Q: What does DFT (PBE) give for Pb6 Se7 Sn1 in I4/mmm?
A: The volume is 29.8 Å³/atom.

Q: What does DFT (PBE) give for NdLa in R-3m (+0.75% biaxial strain in the (0001) plane)?
A: The density of states within about 0.2 eV of the Fermi level is 2.801 states/eV per atom, the mean Fermi velocity is 1.952 10⁵ m/s, the spin polarisation near the Fermi level is 50.06 %, the largest spin moment on one atom is 3.290 μB, the energy relative to the unstrained cell is 0.489 meV/atom and the mean in-plane stress, positive in tension is 0.371 GPa.

Task: estimate the DFT (PBEsol) result for Cu1 Ru2 in Fm3̄m (on the lattice of Al2Cu) (remark: without LO-TO splitting).
Answer: highest zone-center phonon 263 cm-1

Q: What does hybrid DFT (HSE06) give for a 2D sheet of Sc2 Se1 Te2 (+2.4% uniaxial strain in its plane, at right angles to a shortest lattice vector)?
A: The computed smallest direct gap is 1.856 eV.

Q: What does PBE+D3(BJ) give for tetragonal silicon disulfide?
A: The elastic constant C33 is 55.81 GPa and the elastic constant C44 is 40.11 GPa.

Q: What does WC give for SnSiO4 in R-3m (remark: doubtful: it includes the strain energy of another functional's geometry)?
A: The formation energy is -1.98 eV/atom.

Task: estimate the DFT (PBE) result for a 2D sheet of antimony telluride (Sb₂Te₃).
Answer: lattice constant a 4.301 Å, mean distance to the nearest neighbour 3.047 Å, height between the outermost atoms 7.403 Å, shortest distance from Sb to its first shell of neighbours 3.012 Å and longest distance from Sb to its first shell of neighbours 3.186 Å

Task: estimate the DFT (PBE) result for Hg4SnGeSe8 in C2 (+3.6% uniaxial strain along [010], other dimensions held).
Answer: computed band gap 0.35 eV

Q: What does WC give for C2 Ti1 V1 in R3̄m?
A: The density of states within about 0.2 eV of the Fermi level is 0.404 states/eV per atom and the mean Fermi velocity is 4.190 10⁵ m/s.

Q: What does DFT (PBEsol) give for ZrTiCo2Sb2 in P-4m2?
A: The lowest optical phonon at the zone centre (negative if imaginary) is 107.8 cm⁻¹.

Q: What does DFT (PBEsol) give for Bi1 Br6 Li1 in R3̄?
A: The formation energy is -0.72 eV/atom.

Q: What does GFN1-xTB (tight binding) give for 4H-silicon carbide (-1.5% biaxial strain in the (0001) plane)?
A: The energy relative to the unstrained cell is 8.017 meV/atom and the mean in-plane stress, positive in tension is -7.747 GPa.